Computed values

* a free-standing (112) film of 6 cation layers cut from anatase (I41/amd) TiO2, with 1 HCl taken up on each face per 29 Å² cell: one-shot HSE06 on r2SCAN+rVV10 orbitals and geometries (remark: not checked against measurements; sensitive to the arrangement of H; the k-mesh can miss a band edge) ionisation energy (mean of both faces) 9.21 eV